1. tetragonal CoTeO4 (I41md, No. 109): r2SCAN+U net magnetic moment μ 0.00 μB per atom
2. RbTiF4 (P4/mmm): r2SCAN+rVV10 net magnetic moment μ 0.00 μB per atom
3. rock-salt SrTe (Fm-3m): PBE net magnetic moment μ 0.00 μB per atom
4. hexagonal RhMoGe (P-62m, No. 189): r²SCAN net magnetic moment μ 0.11 μB per atom
5. hexagonal BeNbB (P63/mmc, No. 194): PBE net magnetic moment μ 0.00 μB per atom
6. orthorhombic cesium lead trichloride (Pnma, No. 62): PBE net magnetic moment μ 0.00 μB per atom
7. hexagonal PbRh (P6/mmm, No. 191): PBE net magnetic moment μ 0.00 μB per atom
8. tetragonal GaCs2F5 (P4/mmm, No. 123): HSE06 net magnetic moment μ 0.00 μB per atom